First-principles data

Formula  Symmetry  Case  Functional  Density of states within about 0.4 eV of the Fermi level [states/eV per atom]  Spin polarisation near the Fermi level [%]  Net spin moment of the cell [μB]  Largest spin moment on one atom [μB]
Zr2CrIr2CuAl2  P-4m2  neutral copper antisite on the iridium site (Cu_{Ir}) (site 1 of 2), 32-atom host supercell  DFT (r2SCAN)  0.297  52.11  13.99  3.473